## CdAlAsSe (R3m)
r2SCAN+rVV10 results
net magnetic moment μ: 0.0 μB/atom

## ScHf₂N₂ (No. 71)
r²SCAN results
net magnetic moment μ: 0.0 μB/atom

## SrZrSe3 (Pnma)
r2SCANh results
net magnetic moment μ: 0.0 μB/atom

## CaZn₂O₃ (No. 36)
r²SCAN results
net magnetic moment μ: 0.0 μB/atom

## BaTb₂O₄ (No. 62)
r2SCAN+rVV10 results
remark: 4f moments left out
net magnetic moment μ: 0.0 μB/atom

## AgGeON (No. 26)
HSE results
net magnetic moment μ: 0.0 μB/atom

## La₄Pb₂O (No. 139)
r²SCAN results
net magnetic moment μ: 0.2 μB/atom

## Ag₂TiO₃ (No. 15)
HSEsol results
net magnetic moment μ: 0.0 μB/atom

## Zr₂BN (No. 63)
r²SCAN results
net magnetic moment μ: 0.0 μB/atom

## CaLu₂O₄ (No. 62)
r2SCAN0 results
net magnetic moment μ: 0.0 μB/atom

## kusachiite (Bi₂CuO₄)
r2SCAN+U results
net magnetic moment μ: 0.0 μB/atom

## GdPd₂O₄ (No. 88)
r²SCAN results
remark: the magnetic order is undecided
net magnetic moment μ: 0.0 μB/atom

## Sc₂FeCo₅B₂ (No. 127)
r²SCAN results
net magnetic moment μ: 0.5 μB/atom

## Fe₅Ir₇ (No. 65)
r²SCAN results
net magnetic moment μ: 0.2 μB/atom

## Cd2ZnSe3 (Cmc21)
r²SCAN results
net magnetic moment μ: 0.0 μB/atom

## Pt₅Ag (No. 123)
r²SCAN results
remark: the magnetic order is undecided
net magnetic moment μ: 0.1 μB/atom